First-principles data

1. O$_{6}$RuSr$_{2}$Zr (P4/mmm, tetragonal), -1.5% axial strain along [001] at fixed cross-section: DFT-PBEsol near-E$_{F}$ spin polarization -1.52 %, uniaxial stress σ (positive in tension) -5.323 GPa
2. calcite-type scandium borate: DFT-PBEsol (remark: doubtful: it includes the strain energy of another functional's geometry) ΔE$_{f}$ -3.11 eV/atom